Simulation summary

r2SCAN meta-GGA gives Hf3SnO8 (space group P-1) a magnetic moment per atom of 0.00 μB/atom.
r2SCANh predicts that PdPtTi4Sn14O40 (space group P-1) has a theoretical electronic band gap of 2.05 eV.
r2SCAN meta-GGA predicts that Ti4TaC4 (space group I4/m) (face: (0 0 1)) has a contribution of {001} to the surface area of the equilibrium crystal shape (ECS) of 34 %.
r2SCAN+rVV10 gives CdGaSbS (space group R3m) a bulk elastic modulus of 58 GPa.
HSE06 hybrid DFT predicts that LaYAl2O6 (space group Pmn21) has a magnetic moment per atom of 0.00 μB/atom.
r2SCAN+rVV10 gives RbTaN2 (space group P4/nmm) a mean atomic volume of 17.7 Å^3/atom.
r2SCAN+rVV10 gives N3S4O2F (space group P21/c) a density ρ of 2.35 g/cc, an energy above the convex hull of competing phases of 308 meV/atom and a cohesive energy of 3.61 eV atom⁻¹.
r2SCAN meta-GGA predicts that AlPaBr8 (space group Pm) has a density ρ of 4.07 g/cc, an energy above the convex hull of competing phases of 16 meV/atom and a cohesive energy of 3.51 eV atom⁻¹.
evGW0 predicts that Sr2PtO4 (space group Pbca) has a theoretical electronic band gap of 2.33 eV.
r2SCAN meta-GGA gives Ti6Sn2B (space group Fm-3m) a formation energy of -0.43 eV atom⁻¹.
r2SCAN+rVV10 predicts that the (3-1-21) surface of Sn4TeS3 (space group R3) has a specific surface energy of 0.31 J m⁻².
HSE06 hybrid DFT predicts that Zn4InAsSe4 (space group P1) has a theoretical E_g^dir of 1.80 eV and a bandgap calculated with spin–orbit coupling (SOC) of 1.69 eV.
DFT (PBEsol) gives calcium magnesium silicide (space group Pnma) a density ρ of 2.30 g/cc, an energy above the convex hull of competing phases of -70 meV/atom and an electronic density of states at the Fermi level N(E_F) of 0.06 per eV per atom.
r2SCAN meta-GGA predicts that a (310)-oriented tetragonal calcium titanate perovskite surface has a specific surface energy of 1.27 J m⁻².
r2SCAN+rVV10 gives SiB6CP6 (space group R3m) a modulus of elasticity in shear of 173 GPa and a tensile modulus of 392 GPa.
r2SCAN meta-GGA gives a neutral missing selenium atom in Li2HfSe3 (space group C2/m) a M_tot(with vacancy) − M_tot(pristine) of 0.00 Bohr magnetons.
DFT (PBEsol) gives a (20-21)-oriented Ac3Mg3Ni2Zn surface (space group P-62m) (spin-paired calculation) a specific surface energy of 0.92 J m⁻².
an optimally tuned hybrid (PBE-based) gives K2SbOF5 (space group P31) a tuned fraction of short-range exact exchange of 30.7 % and a second central moment of the Wannier function used in the tuning procedure of 1.59 Å².
r2SCAN meta-GGA gives Zr6In2N (space group Fm-3m) (remark: the magnetic order is undecided) a maximum local magnetic moment of 0.06 Bohr magnetons, a J_s of 0.06 T, a spin polarization ratio at the Fermi energy (absolute value) of 68 % and a magnetic energy difference ΔE = E_other − E_FM (lowest-energy other order) of 3 meV per magnetic atom.
r2SCAN meta-GGA predicts that Pb2Lu11Y11O36 (space group Pm) has a density ρ of 7.36 g/cc, an energy above the convex hull of competing phases of 79 meV/atom and a cohesive energy of 6.91 eV atom⁻¹.
r2SCAN meta-GGA gives Li11Ti24N36 (space group Cmm2) a bulk elastic modulus of 206 GPa.
r2SCAN meta-GGA predicts that Ba4Nb6O13 (space group P4mm) has a density ρ of 6.47 g/cc, an energy above the convex hull of competing phases of 116 meV/atom, a cohesive energy of 6.43 eV atom⁻¹ and an electronic density of states at the Fermi level N(E_F) of 0.22 per eV per atom.
r2SCAN meta-GGA predicts that Sc3Ga4TiO12 (space group P-1) has a formation energy of -2.87 eV atom⁻¹.
r2SCAN meta-GGA predicts that CsMoS2 (space group P-43m) has a mean atomic volume of 46.0 Å^3/atom.
r2SCAN+rVV10 gives ThZrBi (space group C2/m) a formation energy of -0.42 eV atom⁻¹.
r2SCAN meta-GGA predicts that Fe3Ni4Sb4 (space group P-43m) has a bulk elastic modulus of 114 GPa.
r2SCAN meta-GGA predicts that V4Re (space group I4/m) has a modulus of elasticity in shear of 67 GPa and a tensile modulus of 183 GPa.
r2SCAN+U predicts that vanadium(II) phosphate (space group Pmna) (remark: the magnetic order is undecided) has a magnetic moment per atom of 0.00 μB/atom.
r2SCAN linear response predicts that MnNiAl2 (space group R-3m) (transition: Néel) has a Weiss constant θ from linear-response J_ij of 754 K.
r2SCAN meta-GGA gives Rb3LaIrO6 (space group C2) a maximum local magnetic moment of 1.17 Bohr magnetons, a J_s of 0.00 T and a magnetic energy difference ΔE = E_other − E_FM (lowest-energy other order) of -18 meV per magnetic atom.
DFT (PBEsol) predicts that Ce3O (space group P4/nmm) has a magnetic moment per atom of 0.00 μB/atom.
DFT (PBEsol) predicts that Mo2Au2CO2 (space group R-3m) has a density ρ of 11.56 g/cc, an energy above the convex hull of competing phases of 47 meV/atom and an electronic density of states at the Fermi level N(E_F) of 0.17 per eV per atom.